Ni3RuTaTi (R3m, no. 160)
functional: RPA@r²SCAN
ΔHf: -0.24 eV per atom

MgP2Pb (I-42d, no. 122)
functional: r²SCAN
ΔHf: -0.22 eV per atom

ordered Ba0.5Sr0.5Ir (Pmc2_1, no. 26)
functional: PBEsol
ΔHf: -0.15 eV per atom

CrMoP2 (P-6m2, no. 187), m/n superlattice, m = 4, n = 4
functional: r²SCAN
ΔHf: -0.52 eV per atom

B2 TaW
functional: r²SCAN
ΔHf: -0.09 eV per atom

Co2Zn2SnGe (Amm2), 1 + 1 superlattice
functional: SCAN
remark: doubtful: it includes the strain energy of another functional's geometry
ΔHf: -0.02 eV per atom

ordered Ba0.5Sr0.5AuSi (P-6m2, no. 187), m/n superlattice, m = 3, n = 3
functional: HSE06
remark: doubtful: it includes the strain energy of another functional's geometry
ΔHf: -0.59 eV per atom

Ag6InSn (Cmme, no. 67), m/n superlattice, m = 2, n = 2
functional: r²SCAN
ΔHf: -0.01 eV per atom

GeMg2SnSr (I4mm, no. 107), m/n superlattice, m = 1, n = 1
functional: PBEsol
ΔHf: -0.47 eV per atom

ordered Si0.5Ge0.5S2 (P-3m1, no. 164), m/n superlattice, m = 1, n = 1
functional: PET-OMAD-S+D3(BJ) (machine-learned potential)
ΔHf: -0.62 eV per atom

ordered Sr0.5Ca0.5NiSnGe2 (Amm2, no. 38), m/n superlattice, m = 1, n = 1
functional: WC
remark: doubtful: it includes the strain energy of another functional's geometry
ΔHf: -0.46 eV per atom

Au6CuPdIn2 (P3m1), 2 + 2 superlattice
functional: r²SCAN-L
remark: doubtful: it includes the strain energy of another functional's geometry
ΔHf: -0.05 eV per atom